1. O3-potassium chromium disulfide: r²SCAN average partial charge on potassium by Bader partitioning 0.79 e, average partial charge on chromium by Bader partitioning 1.43 e, average partial charge on sulfur by Bader partitioning -1.11 e
2. La3ZnAlS7 (P63, No. 173): r²SCAN formation enthalpy -2.02 eV atom⁻¹
3. Cs2MnBr5 (P4/mmm, No. 123): r²SCAN+U+rVV10 average partial charge on cesium by Bader partitioning 0.86 e, average partial charge on manganese by Bader partitioning 1.43 e, average partial charge on bromine by Bader partitioning -0.63 e
4. Ba2BiAlO6 (Fm-3m): r²SCAN formation enthalpy -2.45 eV atom⁻¹
5. Bi3Sb2Te2 (C2/m): r²SCAN+rVV10 Sb 5p-band center vs. EF (occupied states) -3.03 eV, occupation n_5s per Te atom 1.9, Te 5s-band center vs. EF (occupied states) -11.39 eV, occupation n_5p per Te atom 4.4, Te 5p-band center vs. EF (occupied states) -2.90 eV
6. C4H10Cl4O2W (Cc): r²SCAN+rVV10 shifted to the HSE06 gap calculated onset–gap separation (E_onset − E_gap) 0.01 eV, direct absorption edge (α = 10 μm⁻¹) 4.29 eV, α_direct at λ = 589 nm 0.24 per μm, ideal solar cell efficiency for a 0.5 μm thick absorber with direct absorption only 7.7 %
7. Mg5PdIn2Ga2 (P4/mbm, No. 127): r²SCAN plasma frequency ωp 4.98 eV, Fermi velocity vF (rms) 7.79 ×10⁵ m/s, ρλ 17.0 ×10⁻¹⁶ Ω m², lowest plasma frequency ωp 4.42 eV, maximum plasma energy ħω_p 5.95 eV, best-axis ρλ 12.7 ×10⁻¹⁶ Ω m²
8. CrAu5 (C2/m, No. 12): r²SCAN Cr 3d contribution to N(EF) in states per eV per Cr atom 0.42, Au 5d contribution to N(EF) in states per eV per Au atom 0.071